Computed values

Calculations on a calcium atom occupying an aluminum lattice site adjacent to a hafnium atom occupying an aluminum lattice site in alpha-Al2O3 (charge -1, spin 1/2, about C3 symmetry, nucleus: O with 3 Al at 1.83 to 1.97 Å and 1 Hf at 2.06 Å, 2.06 Å from the atom with the most spin, mean of 3 alike) with r2SCAN on HSE06 geometries (remark: in a test radical the isotropic part was over 25% off the all-electron value) yield an isotropic part of the ¹⁷O hyperfine tensor of -2.07 MHz and an anisotropic ¹⁷O hyperfine coupling constant b (A∥ = a + 2b) of -2.93 MHz. With PBEsol on HSE06 geometries, we obtain for a nitrogen atom occupying an oxygen lattice site adjacent to a niobium atom occupying a zirconium lattice site in monoclinic ZrO2 (P2_1/c) (charge +1, spin 1/2, on the O site with 3 Zr at a mean 2.09 Å, about C1 symmetry, nucleus: O with 3 Zr at 2.03 to 2.18 Å, 2.81 Å from the atom with the most spin) (remark: this charge is never the stable one) an isotropic part of the ¹⁷O hyperfine tensor of -7.48 MHz, an anisotropic ¹⁷O hyperfine coupling constant b (A∥ = a + 2b) of -6.44 MHz, a ¹⁷O quadrupole coupling constant of -0.91 MHz and a Voronoi atomic spin population ρ of 0.041 electrons. Calculations on an indium atom occupying a hafnium lattice site adjacent to a tantalum atom occupying a hafnium lattice site in baddeleyite-type HfO2 (charge +1, spin 1/2, about C1 symmetry, nucleus: O with 2 Hf at 2.14 to 2.23 Å and 1 In at 2.20 Å, with the most spin) with HSE06 yield an isotropic part of the ¹⁷O hyperfine tensor of -46.9 MHz, an anisotropic ¹⁷O hyperfine coupling constant b (A∥ = a + 2b) of -124 MHz, a ¹⁷O quadrupole coupling constant of -14.1 MHz, a η of 0.17, a Voronoi atomic spin population ρ of 0.839 electrons and a local s-channel spin population (PAW-sphere projection) of 0.012 electrons.